Simulation summary

- rock-salt ScS [Fm-3m], La substituting for Sc, 1 in 16: DFT-LDA D(E) averaged from about 0.4 eV below to about 0.4 eV above E_F 0.576 states/eV per atom
- ordered Mg0.4Cd0.6S [R3m]: r²SCAN lattice parameter along the a axis 4.095 Å, lattice parameter c 50.13 Å
- InSc4Y3N8 [Cm], neutral missing scandium atom (VSc) (site 1 of 4), 32-atom cell: r²SCAN average outward displacement of the defect's nearest neighbors 0.170 Å, largest host-atom relaxation distance 0.223 Å
- YAuIn [P-62m]: MVS (remark: doubtful) D(E) averaged from about 0.2 eV below to about 0.2 eV above E_F 0.342 states/eV per atom
- Rh2CsAs2 [I4/mmm]: vdW-DF computed E_g 0.0 eV
- (10-10) Fe3Zr2Si surface [P63/mmc], 4.3 Å film: PBEsol+SOC net spin moment 0.8 μ_B/atom
- Zn3Ag4 [Cmmm], neutral missing zinc atom (VZn), 28-atom cell: r2SCAN+D4 D(E) averaged from about 0.4 eV below to about 0.4 eV above E_F 0.290 states/eV per atom
- Al3In4P4As3 [Cm], selenium substituting for arsenic (SeAs) (site 2 of 3), 1 in 9: r²SCAN energy of substitution 0.5 eV
- (11-20) ZnSrOTe surface [P63mc], 6.2 Å film: HISS (remark: doubtful: it includes the strain energy of another functional's geometry) surface formation energy 0.5 J m⁻²
- VW3S5Se3 [Pm], neutral missing tungsten atom (Va_W) (site 3 of 3), 24-atom cell: r2SCAN+rVV10 average outward displacement of the defect's nearest neighbors 0.011 Å, largest host-atom relaxation distance 0.487 Å
- Pd9Co19Fe2 [P321], far pair: r²SCAN D(E) averaged from about 0.4 eV below to about 0.4 eV above E_F 0.833 states/eV per atom, spin polarization near the Fermi level -67.76 %, M_tot per cell 44.06 Bohr magnetons, maximum local spin moment 3.229 Bohr magnetons, E_int of the pair (< 0 for attraction) -0.017 eV
- Hf3Ta2Se10 [C2/m]: BEEF-vdW D(E) averaged from about 0.4 eV below to about 0.4 eV above E_F 0.311 states/eV per atom
- Ga2Ge2O7 [C2/m], In substituting for Ge, 1 in 6: GGA-PBEsol computed largest energy gap near the Fermi level 2.194 eV, computed E_gap (HOMO-LUMO) 0.000 eV
- FeNb2O6 [C2/m], (001) surface, 17.9 Å film: HISS computed E_g 4.2 eV; vs lab value: bulk FeNb2O6 (columbite, Pbcn): band gap = 2.08 eV (Fe2+ to Nb5+ charge transfer)
- ZnBeSe2 [Pna21], chlorine substituting for selenium (ClSe) (site 1 of 2), 1 in 16: r²SCAN energy of substitution 1.7 eV
- (001) VLiSi2O6 surface [C2/c], 9.9 Å film: MVS maximum local spin moment 1.843 Bohr magnetons